First-principles data

Calculations on the fragmentation of a C6 chain adsorbed on Rh(211) into surface-bound CCCCC and an adsorbed carbon monomer (chain-C6: a chain of bare carbon atoms) with harmonic transition-state theory on optB88-vdW//rev-vdW-DF2 (remark: the same calculation in rev-vdW-DF2 missed its lab check on barriers) yield a log10 k_fwd (s⁻¹) at 200 °C of 1.5, a log10 k_fwd (s⁻¹) at 300 °C of 3.6, a log10 k_fwd (s⁻¹) at 400 °C of 5.0 and a log10 of the reverse rate constant in s⁻¹ at 300 °C, per site at unit coverages of 1.4.